Computed values

| compound | space group | case | theory | remark | result |
|---|---|---|---|---|---|
| arsenic | - | sheet, uniaxial ΔL/L0 = +2% along the in-plane direction orthogonal to a shortest lattice vector | LDA | doubtful: the gap is so narrow that the bands may be inverted | directionally averaged hole effective mass (harmonic mean) 0.057 m0 |
| Sn5Ge3Si4 | P3m1 | -3% uniaxial strain along [1-100] | HSEsol | - | calculated band gap 0.00 eV |
| Pt2SSe3 | P-1 | - | r2SCAN+rVV10 | doubtful: it includes the strain energy of another functional's geometry | formation energy -0.45 eV/atom |
| CsLuS2O8 | C2/m | +1% biaxial strain in the (100) plane | PBE | - | V/N 18.9 Å^3/atom |
| Hf3Zr2N5 | R-3m | - | SCAN | - | formation energy -1.99 eV/atom |
| In2Ga3P3As2 | Cm | - | rSCAN | - | calculated band gap 0.90 eV |
| MgZnO2 | P3m1 | - | LDA | doubtful: it includes the strain energy of another functional's geometry | energy relative to the P4mm phase 14.06 meV atom⁻¹ |
| indium triiodide | - | sheet | rSCAN | - | directionally averaged hole effective mass (harmonic mean) 0.661 m0 |
| In4GaPSb4 | Cm | (010) biaxial strain, ε = -2% | PET-MAD-S 1.6+D3(BJ) (machine-learned potential) | - | V/N 30.4 Å^3/atom |
| PbCd5Se6 | P3m1 | (0001) biaxial strain, ε = +1.2% | HSE06@PBE | - | calculated band gap 1.28 eV |
| SnAl6 | C2/m | - | PBE | doubtful: the k-mesh, or the interpolation on it, may be too coarse | density of states within about 0.2 eV of the Fermi energy 0.439 states/eV per atom |
| MgSiSb2 | P3m1 | - | r2SCAN+D3(BJ) | - | V/N 30.2 Å^3/atom |